First-principles data

compound  symmetry  case  method  remark  result
N on O's site near the interface of amorphous HfO2 on amorphous InGa3Zn2O8  -  1.5 Å into the amorphous InGa3Zn2O8 from interface 1, at a site bonded to 2 Ga + 1 Hf  HSE06  one site in one model  total spin moment in charge state +2 1 Bohr magnetons; N–O bond length, the shortest bond of the N atom, in charge state +2 1.335 Å; IAO-based partial atomic charge on N at total charge +2 -0.67 e; largest Hirshfeld atomic magnetic moment, on N, in charge state +2 0.62 Bohr magnetons
the aqueous cleavage of the Si-O bond of Si(OSiH3)F2-OSiH3 (a cluster model of SiO2) by H3PO4 with H3O⁺  -  3 further explicit waters, etchant at 1 mol/L, its parts already together, associative path  ωB97M-V/C-PCM//B3LYP-D4  this method missed its lab check  complexation free energy at 25 °C (reactant complex minus separated reactants) 46.4 kJ/mol; G(TS1) − G(separated reactants) for Si–O formation at 25 °C 93.0 kJ/mol; relative Gibbs energy of the adduct INT2 (25 °C, separated reactants as zero) 63.5 kJ/mol; Gibbs energy of the third reaction intermediate (adduct) minus the summed Gibbs energies of the individual reactants at 25 °C 82.0 kJ/mol; ΔG(TS3, Si–O cleavage) vs. separated reactants at 25 °C 82.4 kJ/mol
ferroelectric NbLiO$_3$  -  rhenium-for-lithium substitution  DD-RSH-CAM  -  d$_{NN}$(Re–O) at q = +3 2.01 Å; off-center distance of the Re dopant, charge state +3 0.19 Å; d$_{NN}$(Re–O) at q = +2 2.03 Å; off-center distance of the Re dopant, charge state +2 0.37 Å; d$_{NN}$(Re–O) at q = 0 2.09 Å; off-center distance of the Re dopant, charge state 0 0.44 Å
a shorted capacitor of tetragonal (P4mm) PbTiO3 (001) between Cr(001) electrodes  -  16 cation planes thick, ending in TiO2 below and PbO above, bcc Cr strained to fit the film, abrupt single-domain model  PBEsol on r2SCAN+rVV10 geometries  not checked against measurements; carriers spilled into the film in r2SCAN+rVV10, so barriers and fields reflect a pinned band edge, not the interface; sensitive to the k-mesh  change in mean electron barrier of both interfaces on polarization reversal (P$_{up}$ − P$_{down}$) 0.21 eV
fluorine-terminated bixbyite-type Y$_2$O$_3$(111) with a F surface density of 3.1 nm⁻²  -  ligand transfer F* + SiHCl(CH3)2 → Cl* + SiHF(CH3)2, which hands Cl to a top Y atom (originally bonded to 3 O and 3 F), 1.94 nm² cell  ωB97M-V//r2SCAN+rVV10  not checked against measurements  reaction energy ΔE = E(separated products) − E(separated reactants) -0.40 eV; energy change from the separated reactants to the products as adsorbed, desorption not included -1.24 eV; product desorption energy 0.83 eV
bare Mo(110)  -  band of the antisymmetric deformation of CH3 bonded to C (one mode per cell) at the reacting site before the step Et* + H* → C2H6 (earlier: C2H6 dissociates at a bond to H), 1.1 nm² cell  PBEsol  such values missed their lab check in r2SCAN+rVV10  vibrational frequency in the harmonic approximation 1255 cm-1
aqueous cleavage of the Si-As bond of SiH2(OH)-AsH2 (a cluster model of arsenic-doped silicon) by F⁻ with NH4⁺  -  3 further explicit waters, etchant at 1 mol/L, its parts already together, associative path  ωB97M-V/SMD//B3LYP-D4  this method missed its lab check  product-complex free energy at 25 °C, referenced to the free reactants -41.8 kJ/mol
underdense amorphous InGaZnO$_4$ of density 5.53 g/cm³  -  O atom (neighbours Zn at 1.96 Å (which has 4 O), Zn at 2.09 Å (4 O), In at 2.11 Å (5 O), In at 2.30 Å (5 O)), defect-free, quenched sample 7, 1 eV broadening, energy scale calibrated to ZnO's measured peak  r2SCAN with a full core hole  such values missed their lab check; a learned potential made the glass  photon energy at which the O K-edge absorption cross section first reaches 0.25 Mb 531.73 eV; O K-edge XAS centroid (528–548 eV) 538.07 eV; X-ray absorption peak energy E$_p$ (O K edge, 1st of 2 peaks) 534.2 eV; hν at the 2nd of 2 O K-edge absorption maxima 537.5 eV
free-standing La$_2$O$_3$ (01$\bar{1}$1) thin film of 6 cation layers (hexagonal, P-3m1)  -  indexed on a 3.9 × 3.9 × 6.1 Å cell, at +2% biaxial strain, bare  r2SCAN on r2SCAN+rVV10 geometries  not checked against measurements  surface energy (mean of both faces, relative to the equally strained crystal) 0.78 J m-2; energy relative to the bulk hexagonal (P-3m1) phase without strain 237.1 meV per cation; energy of the equally strained crystal that it was cut from relative to the bulk hexagonal (P-3m1) phase without strain 5.3 meV per cation; absolute electrostatic potential energy difference between the vacuum regions on either side of the slab 0.00 eV
wurtzite AlN  -  calcium-for-aluminum substitution neighboring a magnesium-for-aluminum substitution, charge -1, spin 1/2, about Cs symmetry, nucleus: N with 4 Al at 1.86 to 1.91 Å, 2.8 Å from the atom with the most spin, mean of 2 alike  r2SCAN on HSE06 geometries  -  ¹⁴N nuclear quadrupole coupling constant 0.12 MHz; N↑ − N↓ in the atom's Voronoi cell 0.051 electrons
third intermediate in the aqueous cleavage of the Si-N bond of Si(NH2)2(OH)-NH2 (a cluster model of silicon nitride) by HF with HCl  -  3 further explicit waters, etchant at 1 mol/L, its parts already together, associative path; at this point: adduct  ωB97M-V/SMD//B3LYP-D4  -  Wiberg bond index of the Si–N bond to the leaving group 0.56; q$_{IAO}$(central Si) 1.83 e; intrinsic atomic orbital (IAO) charge of the departing nitrogen -0.83 e
hydroxylated monoclinic HfO2(-111), with 2.3 terminal OH and 2.3 bridging OH per nm²  -  C atom (in a molecule with no bond to the surface; bonded to 2 H and 2 C; one of 2 alike) of intact adsorbed Ru(EtCp)2, coverage 0.76 per nm²  r2SCAN ΔSCF on r2SCAN+rVV10 geometries  not checked against measurements  core-level C 1s binding-energy shift (relative to C bonded to 2 H and 2 C in gaseous Ru(EtCp)2) -0.24 eV; initial-state part of the C 1s shift (relative to C bonded to 2 H and 2 C in gaseous Ru(EtCp)2) 0.53 eV; final-state (screening) part of the C 1s shift (relative to C bonded to 2 H and 2 C in gaseous Ru(EtCp)2) -0.77 eV
H-covered Si(001)-2×1  -  reaction GeH3SiH3(g) + H* → SiH3* + GeH4(g) (exchange with a surface group; the molecule's Si atom gives one of its own H atoms to the leaving group, and takes the surface's) at a surface Si atom, 2.36 nm² cell  transition-state theory on HSE06-D3(BJ)//r2SCAN+rVV10  not checked against measurements; a lower path may exist  log10 of the barrier-crossing rate in s⁻¹ per vacant site from the gas phase at 400 °C and 1 Torr -9.5; log10 of the barrier-crossing rate in s⁻¹ per vacant site from the gas phase at 600 °C and 1 Torr -6.6; log10 of the barrier-crossing rate in s⁻¹ per vacant site from the gas phase at 800 °C and 1 Torr -4.8; log10 of the barrier-crossing rate in s⁻¹ per vacant site from the gas phase at 1000 °C and 1 Torr -3.6; log_10 k(400 °C) for barrier crossing by the adsorbed reactant (k in s⁻¹) -2.2; log_10 k(600 °C) for barrier crossing by the adsorbed reactant (k in s⁻¹) 1.3
second transition state for Si–O bond breaking in aqueous SiO$_2$ etching by H2O with the aid of H$_3$PO$_4$ (cluster model Si(OSiH$_3$)$_2$Cl-OSiH$_3$)  -  3 further explicit waters, etchant at 1 mol/L, associative path; at this point: 2 H transfers  B3LYP-D4/C-PCM  a structure keeps a stray imaginary mode  d(Si–O) for the bond to the leaving group 1.813 Å; imaginary frequency magnitude 814 cm-1
beta-Ga2O3  C2/m  Hf on Ga's site next to a vacancy of O, on the Ga site with 6 O neighbours at a mean 2.00 Å and the O site with 3 Ga neighbours at a mean 1.87 Å, net spin 1 μB at charge +2 and 0 μB at charge +1, in a metastable form at charge +2  HSE06  one charge is never the lowest (negative U); the pair isn't bound at some charges  generalised configuration coordinate offset ΔQ between the +2 and +1 charge states 3.86 amu^½ Å; max. atomic displacement, +2/+1 0.27 Å
the reaction Ni(CO)4* → Ni(CO)3* + CO* on Ni/Si-terminated NiSi(111) precovered with 3.5 CH3 per nm²  -  1.16 nm² cell  RPBE//rev-vdW-DF2  the layer rearranges into a higher form than its reference, and a lower one may exist  E$_{TS}$ relative to the gas-phase reactant 1.57 eV
electron-attachment-induced CO loss from gas-phase Ni(CO)$_2$(N$_2$) giving Ni(CO)(N$_2$)⁻  -  -  CCSD(T)//ωB97X-D3(BJ)  not checked against measurements; some of this molecule's thresholds have a large triples correction; spin-contaminated  thermodynamic energy threshold E$_{thr}$ at 0 K 1.23 eV
polar o-ZrO$_2$ with 12.5% of the cations replaced by Tb and 3.12% of the O sites left vacant as compensation  -  stress-free, one quasi-random Zr28Tb4O62 cell  r2SCAN+rVV10  a more distorted form of the stress-free polar phase is lower  average Z*$_{Born}$(Tb) 4.03 e; average Z*$_{Born}$(Zr) 5.30 e; average Z*$_{Born}$(O) -2.65 e
aqueous conversion of [TaO(HPO4)(OH)3(H2O)]²⁻ (distorted octahedral, singlet, ligand bound by 1 phosphoryl O, protonated at phosphoryl O) to [TaO(HPO4)(OH)3]²⁻ (octahedral, singlet, ligand bound by 2 phosphoryl O, protonated at phosphoryl O)  -  balanced by liquid water; ligand, in any protonation state: phosphate  PBE0-D3(BJ)/SMD//B3LYP-D4 with no outer waters  not checked against measurements  standard Gibbs energy change at 25 °C 10.0 kJ/mol
reaction Ti(CH3)2Cp2* → Ti(CH3)2(Cp)* + (Cp)* on Si-terminated C54-TiSi2(111) precovered with 7.7 CH3 per nm²  -  1.82 nm² cell  harmonic transition-state theory on r2SCAN+rVV10//rev-vdW-DF2  the same calculation in rev-vdW-DF2 missed its lab check on clean surfaces' barriers; the surface itself rearranges; only an estimate, as no saddle converged; may be too fast, as any rise to the separated fragments isn't counted  200 °C forward rate constant, log10(k/s⁻¹) -12.1; 300 °C forward rate constant, log10(k/s⁻¹) -7.2; 400 °C forward rate constant, log10(k/s⁻¹) -3.8; log10 of the reactive sticking coefficient at 300 °C, neglecting site blocking by the layer -19.5
zinc blende ZnSe  F$\bar{4}$3m  titanium-for-zinc substitution, in its lowest form at each charge  DD-r2SCAN  not checked against measurements  trap level E$_t$ − E$_v$ (2+/+) 0.45 eV; shift per unit pressure of the (+2/+1) defect level measured from the valence band edge, E$_T$ − E$_V$ -29 meV/GPa; pressure coefficient of the (+2/+1) transition level relative to the conduction band, as depth below the CBM 99 meV/GPa
interstitial B at the (112)[1$\bar{1}$0] symmetric tilt grain boundary in C11b WSi$_2$  -  one solute atom per 0.82 nm²  r²SCAN  not checked against measurements  E$_{seg}$^FS (interstitial in bulk WSi$_2$ → lowest-energy site on either fracture surface, negative = bound) -2.47 eV
monoclinic ZrO$_2$  -  selenium-for-oxygen substitution, on the O site with 3 Zr neighbours at a mean 2.09 Å, net spin 0 μB at charge 0 and 1 μB at charge -1  HISS  the host also self-traps holes; such values missed their lab check  classical (Franck-Condon) emission energy for radiative hole capture at charge -1 4.84 eV
Ni-Al compound Ni$_2$Al$_3$  P$\bar{3}$m1  vacancy-assisted bismuth migration, on Al's site, paired with a vacancy of Al  optB86b-vdW on r2SCAN geometries  the same calculation in r2SCAN missed its lab check; an upper bound  diffusion activation energy at constant vacancy concentration 0.47 eV
a-MgAl$_2$O$_4$  -  one triplet O2 molecule, at one cell's lowest site, centred 1.63 Å from the nearest atom of the undisturbed glass, closest contact O to Mg 2.37 Å, at rest  r2SCAN+rVV10  a learned potential made the glass; bonds of the glass change; the search can miss sites where the gas takes an electron or reacts  QTAIM charge of the molecule -0.19 e; spin moment on the molecule normalized to the free-molecule value 0.93; molecular bond distance d$_{mol}$ 1.238 Å; displacement of the most displaced atom of the amorphous host 1.85 Å; strain energy of the glass network 0.49 eV; deformation energy E$_{def}$ remaining after guest removal 0.28 eV
reaction 1.085 W(s) + O3(g) → 0.06383 W17O47(s)  -  -  r2SCAN+rVV10//rev-vdW-DF2  not checked against measurements  reaction energy without zero-point or thermal corrections -11.29 eV; Gibbs reaction energy at 200 °C, all gases at 1 bar each -10.28 eV; Gibbs reaction energy at 300 °C, all gases at 1 bar each -10.08 eV; Gibbs reaction energy at 400 °C, all gases at 1 bar each -9.89 eV
Mn_Al at the Σ7 (321)[$\bar{1}$11] STGB in CsCl-type RuAl  -  3.0 solute atoms per nm²  LDA  the solute's site lies off the boundary plane  Mn solute magnetic moment 2.50 Bohr magnetons
adsorbate-free Pd(111)  -  surface Pd atom (bonded to 9 Pd, and to W of the adsorbate; 0.1 Å above the adsorbate-free surface's top heavy atom; one of 2 alike) beside the adsorbed product of the step WCl5 → WCl4* + Cl*, coverage 0.95 per nm²  RPBE ΔSCF on r2SCAN+rVV10 geometries  its lab check passed, but had no case like this; the product may have lower forms  E$_B$(Pd 3d5/2) (E$_F$ = 0, calibrated to one experimental line) 335.00 eV; binding energy offset of the palladium 3d5/2 photoemission peak from the substrate's own peak -0.09 eV
amorphous SiO2 with 1.4 free OH per nm²  -  etch step (*O)SiF3 + HCl(g) → *OH + SiClF3(g) (HCl breaking the last Si-O back bond; once the site has reacted with 2 HF), at the Si that starts bonded to F at 1.56, F at 1.57, F at 1.58 and O at 1.59 Å, whose 1.59 Å bond breaks, 1.45 nm² cell  r2SCAN+rVV10  not checked against measurements; one patch of a glass that a learned potential made; one site of one small amorphous model; the surface is metastable, as it has a lower form  E$_{ads}$ of the reactant (negative if bound) -0.27 eV; reaction energy ΔE$_r$ (free reactants → free products) 0.55 eV; reaction energy from separated reactants to separated products at the most favorable site found 0.44 eV; energy of reaction from infinitely separated reactants to surface-bound products prior to desorption 0.10 eV; desorption energy of the gas-phase product 0.45 eV
amorphous In-Ga oxide (In:Ga = 1:2)  -  O atom (neighbours Ga at 1.82 Å (which has 4 O), Ga at 1.91 Å (5 O), In at 2.12 Å (6 O)), defect-free, quenched sample 6, 1 eV broadening, energy scale calibrated to ZnO's measured peak  r2SCAN with half a core hole  such values missed their lab check; a learned potential made the glass  photon energy at which the O K-edge absorption cross section first reaches 0.25 Mb 532.06 eV; O K-edge XAS centroid (528–548 eV) 539.49 eV; X-ray absorption peak energy E$_p$ (O K edge, 1st of 3 peaks) 534.6 eV; hν at the 2nd of 3 O K-edge absorption maxima 538.5 eV; energy position of peak 3 of 3 in the O K-edge absorption spectrum 541.0 eV
aqueous Si-Si cleavage reaction between HF and the SiF$_3$-SiH$_2$F cluster model of silicon  -  3 further explicit waters, etchant at 1 mol/L, associative path  ωB97M-V/C-PCM//B3LYP-D4  this method missed its lab check  complexation free energy at 25 °C (reactant complex minus separated reactants) 8.4 kJ/mol; Gibbs energy of the first transition state relative to the separated reactants (Si-F forms, Si-O forms and H transfer, 25 °C) 43.9 kJ/mol; ΔG(INT) vs. separated reactants (adduct, 25 °C) 40.1 kJ/mol; free energy of the second transition state (Si–Si bond breaking with hydrogen transfer) with respect to the isolated reactants at 25 °C 111.6 kJ/mol; product-complex free energy at 25 °C, referenced to the free reactants -122.8 kJ/mol
amorphous Ga-Zn mixed oxide with a molar Ga-to-Zn ratio of 5:1  -  Ga atom (neighbours O at 1.89, 1.90, 1.97 and 2.01 Å; H at 1.62 Å; nearest metal Ga at 2.97 Å; 1.62 Å from the defect) at an O vacancy holding two H (charge 0; as two H on metals; the missing O was bonded to 3 Ga; nearest metals Ga at 1.7 Å, Ga at 1.9 Å, Ga at 2.0 Å, Ga at 3.2 Å and Zn at 3.2 Å)  r²SCAN  such values missed their lab check; a learned potential made the glass; includes a lasting rearrangement of the glass  ⁷¹Ga quadrupolar coupling constant C_Q -18.9 MHz; asymmetry parameter of the nuclear quadrupole interaction 0.79